Simulation summary

We ran r2SCAN meta-GGA on an In atom (bonded to 5 O and 1 H; to 6 O without the defect; 1.90 Å from the defect) at an O vacancy with one H 2.0 Å away (charge -1; as H on metal; the missing O was bonded to 3 In and 1 Zn; the metals nearest to the vacant site are Zn at 1.5 Å, In at 2.0 Å, In at 2.3 Å, In at 2.8 Å and In at 3.0 Å) in indium zinc oxide (amorphous, 1 In per 1 Zn) (remark: not checked against measurements; a learned potential made the glass; it may ionize in a larger cell; metals trap two of the electrons, and in HSE06 such forms are almost never as stable as charge +1; without the cell's charged background, about 0.2 eV higher per unit of positive charge; with the core hole its sign may differ) and found that its initial-state In 1s core-level shift (CLS) from the mean In binding energy in the defect-free film is 0.56 eV and its initial-state ΔBE(In 1s) vs. the same atom without the defect is 0.58 eV.
We ran r2SCAN meta-GGA on an In atom (bonded to 6 O; 2.41 Å from the defect) at an O vacancy holding one H (charge -1; as H on metal; the missing O was bonded to 3 In and 1 Ga; nearest metals Ga at 2.0 Å, In at 2.3 Å, In at 2.3 Å, In at 2.4 Å and Ga at 2.8 Å) in amorphous mixed oxide of indium, gallium and zinc in the atomic proportions 2:3:1 (remark: not checked against measurements; a learned potential made the glass; it may ionize in a larger cell; metals trap two of the electrons, and in HSE06 such forms are almost never as stable as charge +1; includes a lasting rearrangement of the glass; without the cell's charged background, about 0.2 eV higher per unit of positive charge; with the core hole its sign may differ) and found that its initial-state In 1s core-level shift (CLS) from the mean In binding energy in the defect-free film is -0.10 eV and its initial-state ΔBE(In 1s) vs. the same atom without the defect is -0.19 eV.